Computed values

AlAuHf2 in I4/mmm by r²SCAN → enthalpy of formation -0.4 eV per atom
SnIn2Ag4 in R-3m by rMS-RPBEl (remark: doubtful: it includes the strain energy of another functional's geometry) → enthalpy of formation 0.0 eV per atom
Ge3S2Te4 in P3m1 by rev-vdW-DF2 → enthalpy of formation 0.0 eV per atom
MgCu2Au in I-4m2 by PET-MAD-S 1.6 (machine-learned potential) → enthalpy of formation -0.2 eV per atom
Si5Se6 in C2/m by r²SCAN → enthalpy of formation 0.0 eV per atom
Sb2NaTe4 in P3m1 by r2SCAN+rVV10 → enthalpy of formation -0.1 eV per atom
CoCrGe in P-62m by DFT-LDA (remark: doubtful: it includes the strain energy of another functional's geometry) → enthalpy of formation -0.1 eV per atom
Ga6PAs2Sb3 in P1 by r2SCAN+rVV10 (remark: doubtful: it includes the strain energy of another functional's geometry) → enthalpy of formation -0.3 eV per atom
Co7Fe in P-6m2 by GGA-PBEsol → enthalpy of formation 0.0 eV per atom
Cu3BeTe4 in P-43m by r²SCAN → enthalpy of formation -0.1 eV per atom
CoCu in Pm-3m by PET-OMat-S (machine-learned potential) → enthalpy of formation 0.3 eV per atom
Li8Ag in I4/mmm by DFT-LDA (remark: doubtful: it includes the strain energy of another functional's geometry) → enthalpy of formation -0.1 eV per atom
InNaSb in P1 by r²SCAN → enthalpy of formation -0.4 eV per atom
Ir5W in Amm2 by BLYP (remark: doubtful: it includes the strain energy of another functional's geometry) → enthalpy of formation -0.1 eV per atom
ZnCuO2 in I41/amd by DFT-LDA (remark: doubtful: it includes the strain energy of another functional's geometry) → enthalpy of formation -1.2 eV per atom
Al3Co4Ni2 in P-3m1 by r²SCAN → enthalpy of formation -0.2 eV per atom
In7PAs6 in R3m by MACE-MPA-0 (machine-learned potential) → enthalpy of formation -0.2 eV per atom
CsNO2 (cesium nitrite) in P3121 by GGA-PBEsol → enthalpy of formation -1.0 eV per atom [expt.: CsNO2 (Pm-3m): formation enthalpy = -85 kcal/mol (298 K)]
Mn2C in P63/mmc by PET-OMat-S (machine-learned potential) → enthalpy of formation -0.1 eV per atom
GaRu2W in P4/mmm by vdW-DF-cx → enthalpy of formation -0.2 eV per atom
In2Ti6O in Fm-3m by RPA@r2SCAN → enthalpy of formation -0.8 eV per atom
C15 TaCo2 in Fd-3m by GGA-PBEsol → enthalpy of formation -0.3 eV per atom
Ni2Y2CGe2 in C2/m by BEEF-vdW → enthalpy of formation -0.6 eV per atom
MnZn2PN4 in Amm2 by r²SCAN → enthalpy of formation -0.5 eV per atom